First-principles data

HSE06+rVV10 on r2SCAN+rVV10 geometries predicts that single Sb atom on suspended single-layer GaS with one V_S in the top face (remark: not checked against measurements; may not be converged) has a barrier to pass through the sheet from its deepest site of 4.10 eV.

r2SCAN+rVV10 predicts that single Ta atom on free-standing ML 1H-MoSe2 with a pair of nearest-neighbour vacant Se columns (remark: not checked against measurements; leaving the opening costs more; at its deepest site the atom has taken the place of one Mo, which it pushed off) has a barrier to pass through the sheet from its deepest site of 0.91 eV.